DFT results

Formula, Symmetry, Theory, Energy of formation [eV per atom]
LiAlSn intermetallic, "P63mc, no. 186", PBE, -0.17
lithium cobalt hydride Li5Co2H13, "R-3, no. 148", PBE, -0.20
radium tantalum molybdenum oxide Ra2TaMoO6, "Fm-3m, no. 225", r2SCAN, -2.89
Li3Co2GaO6, P-3m1, r2SCAN+U, -1.88